DFT results

Calculations on Ca-substituted perovskite SrTiO3 (4 Ca on Sr sites per 8 formula units) (one quasi-random cell, (001) film at +1% biaxial strain, space group Pm) with r²SCAN+rVV10 (remark: not checked against measurements; for one orientation of the dopants) yield a VBM O fraction of 0.98 and a titanium character of the conduction-band-edge states of 0.92.

With r²SCAN+rVV10, we obtain for Si-doped rutile TiO2 (1 Si replacing Ti in 8 formula units) (C2/m phase, (001) film, biaxial strain of -2%) (remark: not checked against measurements) a VBM O fraction of 0.99, a titanium character of the conduction-band-edge states of 0.93 and an oxygen character of the conduction-band-edge states of 0.06.

With r²SCAN+rVV10, we obtain for rutile-structured TiO2 with 2 lead substituted for titanium and 2 missing oxygen atoms per 8 formula units (stress-free Cm structure, most stable atomic arrangement found) (remark: not checked against measurements; the rutile cell is probably only metastable; the rutile cell is partly reconstructed) a VBM O fraction of 0.74, a VBM Pb fraction of 0.20, a VBM Ti fraction of 0.05, a titanium character of the conduction-band-edge states of 0.82, an oxygen character of the conduction-band-edge states of 0.09 and a lead character of the conduction-band-edge states of 0.09.

With r²SCAN+rVV10, we obtain for Be-doped rock-salt MgO (4 Be replacing Mg in 16 formula units) (single quasi-random structure, (111) layer under -2% equibiaxial strain, sp. gr. P1) (remark: not checked against measurements; for one orientation of the dopants) a VBM O fraction of 0.97, an oxygen character of the conduction-band-edge states of 0.50, a magnesium character of the conduction-band-edge states of 0.31 and a beryllium character of the conduction-band-edge states of 0.19.

With r²SCAN+rVV10, we obtain for anatase TiO2 with 1 Sc for Ti and 1 Cl for O in 8 formula units (lowest arrangement found, stress-free, space group P1) (remark: not checked against measurements; functionals give different space groups) a VBM O fraction of 0.93 and a titanium character of the conduction-band-edge states of 0.97.

With r²SCAN+rVV10, we obtain for Ruddlesden-Popper-type Ca3Ti2O7 ((001) film at +2% biaxial strain, space group Cmc21) (remark: not checked against measurements) a VBM O fraction of 0.96, a titanium character of the conduction-band-edge states of 0.90 and an oxygen character of the conduction-band-edge states of 0.07.

With r²SCAN+rVV10, we obtain for LaLuO3 perovskite (P21/m phase, (001) film, biaxial strain of -2%) (remark: not checked against measurements; 4f levels left out) a VBM O fraction of 0.91, a VBM Lu fraction of 0.08, a lanthanum character of the conduction-band-edge states of 0.67 and a lutetium character of the conduction-band-edge states of 0.30.

With r²SCAN+rVV10, we obtain for layered perovskite Sr4Ti3O10 (Ruddlesden-Popper type) with Ca occupying 4 of the Sr sites in every 2 formula units (lowest arrangement found, stress-free, space group Aea2) (remark: not checked against measurements; the Ruddlesden-Popper cell can't hold tilts that may lower it) a VBM O fraction of 0.98 and a titanium character of the conduction-band-edge states of 0.93.

Calculations on rutile TiO2 (P42/mnm phase, (111) film, biaxial strain of 0%) with r²SCAN+rVV10 (remark: not checked against measurements) yield a VBM O fraction of 0.97 and a titanium character of the conduction-band-edge states of 0.96.

Calculations on rutile TiO2 with 1 Bi for Ti and 1 Ta for Ti in 8 formula units (lowest arrangement found, stress-free, space group Cm) with r²SCAN+rVV10 (remark: not checked against measurements) yield a VBM O fraction of 0.59, a VBM Bi fraction of 0.26, a VBM Ti fraction of 0.14, a titanium character of the conduction-band-edge states of 0.88, a tantalum character of the conduction-band-edge states of 0.06 and an oxygen character of the conduction-band-edge states of 0.05.

With r²SCAN+rVV10, we obtain for TiO2 (anatase, 8 f.u.) with 4 of the Ti sites occupied by Sc and 2 of the O sites vacant (minimum-energy configuration among those examined, no residual stress, sp. gr. C2/m) (remark: not checked against measurements; the anatase cell is partly reconstructed) a VBM O fraction of 0.96, a titanium character of the conduction-band-edge states of 0.82, an oxygen character of the conduction-band-edge states of 0.10 and a scandium character of the conduction-band-edge states of 0.08.

Calculations on a rutile cell of 8 TiO2 formula units with 1 Ti replaced with Ca and 1 O atom removed (stress-free Cm structure, most stable atomic arrangement found) with r²SCAN+rVV10 (remark: not checked against measurements) yield a VBM O fraction of 0.98, a titanium character of the conduction-band-edge states of 0.92 and an oxygen character of the conduction-band-edge states of 0.08.

Calculations on Ba-substituted perovskite SrTiO3 (3 Ba on Sr sites per 4 formula units) (lowest arrangement found, (111) film at 0% biaxial strain, space group Pm) with r²SCAN+rVV10 (remark: not checked against measurements; for one orientation of the dopants) yield a VBM O fraction of 0.99, a titanium character of the conduction-band-edge states of 0.91 and an oxygen character of the conduction-band-edge states of 0.08.

With r²SCAN+rVV10, we obtain for perovskite SrTiO3 with 2 Al for Ti and 1 O vacancy in 8 formula units (lowest arrangement found, stress-free, space group Amm2) (remark: not checked against measurements; its symmetry isn't settled) a VBM O fraction of 0.99 and a titanium character of the conduction-band-edge states of 0.95.

With r²SCAN+rVV10, we obtain for a rutile (TiO2)_16 cell with Ga occupying 3 of the Ti sites and 1 of the interstitial sites (energetically preferred among sampled configurations, mechanically free, P1 structure) (remark: not checked against measurements; the rutile cell can't hold a distortion that may lower it) a VBM O fraction of 0.98, a titanium character of the conduction-band-edge states of 0.91 and an oxygen character of the conduction-band-edge states of 0.06.

With r²SCAN+rVV10, we obtain for a (110) superlattice of rutile TiO2 and GeO2 (2 and 1 cation planes in turn, stress-free, space group Cmmm) (remark: not checked against measurements) a VBM O fraction of 0.99, a titanium character of the conduction-band-edge states of 0.83, a germanium character of the conduction-band-edge states of 0.09 and an oxygen character of the conduction-band-edge states of 0.08.